[transition-state theory on rev-vdW-DF2//r2SCAN+rVV10] bare W(110) slab, methoxytrimethylsilane adsorbed, 1.13 nm² supercell, gas pressure 10 Pa (remark: this method missed its lab check on desorption): log10 of the equilibrium site occupancy (fraction of sites) by the intact molecule at 250 °C, neglecting reactions = -6.5
[transition-state theory on ωB97M-V//r2SCAN+rVV10] a-Al2O3 with an OH site density of 7.2 sites/nm², tricarbonyl(trimethylenemethane)ruthenium adsorbed on a full inhibitor layer of (dimethylamino)trimethylsilane (bound by SiMe3(NMe2) + H* → SiC3H9* + C2H7N; 2.7 per nm²), less one molecule per cell,, 1.11 nm² supercell, gas pressure 10 Pa (remark: not checked against measurements; one patch of a glass that a learned potential made; the slab has a lower form; with estimated vibrations): log10 of the equilibrium site occupancy (fraction of sites) by the intact molecule at 250 °C, neglecting reactions = -6.3
[transition-state theory on rev-vdW-DF2//r2SCAN+rVV10] clean TiN(100), H2 adsorbed on a full inhibitor layer of acetylacetone (enol) (bound by Hacac → C5H7O2* + ½ H2; 3.4 per nm²), 1.78 nm² supercell, gas pressure 10 Pa (remark: r2SCAN+rVV10 missed its lab check on layers' densities and losses): log10 of the equilibrium site occupancy (fraction of sites) by the intact molecule at 250 °C, neglecting reactions = -9.0
[transition-state theory on HSE06-D3(BJ)//r2SCAN+rVV10] a-SiO2 with an OH site density of 4.1 sites/nm², RuO4 adsorbed on a full inhibitor layer of butylphosphonic acid (bound by BuPO3H2 + OH* → PC4H10O3* + H2O; 3.4 per nm²), 1.45 nm² supercell, gas pressure 10 Pa (remark: not checked against measurements; one patch of a glass that a learned potential made; the slab has a lower form; with estimated vibrations): log10 of the equilibrium site occupancy (fraction of sites) by the intact molecule at 250 °C, neglecting reactions = -6.6